DFT results

According to PET-OMAD-S (machine-learned potential), Y₂Ag intermetallic (space group P6̄2m, no. 189) has a cell volume per atom of 26.3 Å3/atom.
At the MACE-MPA-0 (machine-learned potential) level, Ti3NbFe (space group C2/m) (at 8 GPa) shows a cell volume per atom of 14.9 Å3/atom.
According to DFT-HSE06, Mg2SnSiN4 (space group I-42m) has a cell volume per atom of 12.0 Å3/atom.
According to rigid-ion Morse (force field), ordered Ba₀.₅Sr₀.₅ZrO₃ (space group R3m, no. 160) (at p = 15 GPa) has a cell volume per atom of 13.6 Å3/atom.